[r²SCAN] ZrTiMo2Ge2 in Pmn21: computed electronic band gap = 0.00 eV
[PBEsol] AlGa2InSe6 in No. 15: computed electronic band gap = 0.33 eV